Simulation summary

| Formula | Space group | Case | Theory | Remark | Result |
|---|---|---|---|---|---|
| Pd2BC2 | I4/mmm | (110) surface, 6.1 Å film | PET-OMat-S (machine-learned potential) | - | surface energy 0.82 J/m2 |
| B1 ScN(001) | - | 13.4 Å thick film | GGA-PBE | - | density of states within about 0.2 eV of the Fermi level 0.014 states/eV per atom |
| CuSnO2 | P4mm | sheet, 2 layers | PBE+D3(BJ) | doubtful | density of states within about 0.2 eV of the Fermi level 0.326 states/eV per atom |
| 2H-WTe<sub>2</sub> | P6<sub>3</sub>/mmc, hexagonal | sheet, 3 monolayers | RPBE | - | ionization potential 4.43 eV |